SevenNet-l3i5 (machine-learned potential) gives LaLuAl2O6 (I-42m) (remark: without LO-TO splitting) a highest Γ-point phonon frequency of 726 cm-1.
PET-MAD-S 1.6 (machine-learned potential) predicts that Sn₃Si₅Ge₈ (Pmm2, orthorhombic) (remark: without LO-TO splitting) has a highest Γ-point phonon frequency of 387 cm-1.
PET-OMat-S (machine-learned potential) gives Ga₅NP₃As (Imm2, orthorhombic) (remark: without LO-TO splitting) a highest Γ-point phonon frequency of 449 cm-1.
PET-OMat-S (machine-learned potential) predicts that RuCoSi4 (R-3m) (remark: without LO-TO splitting) has a highest Γ-point phonon frequency of 335 cm-1.
PBEsol predicts that TiSi (titanium monosilicide) (Cmmm, orthorhombic) (+1.6% equibiaxial strain in (010)) (remark: without LO-TO splitting) has a highest Γ-point phonon frequency of 350 cm-1.
PET-MAD-S 1.6 (machine-learned potential) predicts that InGaSb2 (P3m1) (+3% shear strain between [11-20] and [1-100]) (remark: without LO-TO splitting) has a highest Γ-point phonon frequency of 205 cm-1.
GFN1-xTB (tight binding) gives SnSi₄C₅ (I4̄m2, tetragonal) (remark: without LO-TO splitting) a highest Γ-point phonon frequency of 791 cm-1.
PBE+rVV10L predicts that B2 NiAl (Pm-3m) (remark: doubtful: differences from other cells or methods may come from unequal k-meshes, smearings or other settings; without LO-TO splitting) has a highest Γ-point phonon frequency of 295 cm-1.